Calculated properties

| Formula | Symmetry | Case | Functional | Substitution energy E_sub [eV] |
|---|---|---|---|---|
| trigonal Sr9In3O2 | P-3m1 | Ca atom occupying a Sr lattice site (Ca_Sr) (12-fold site), sublattice concentration 1/18 | r2SCAN | -0.09 |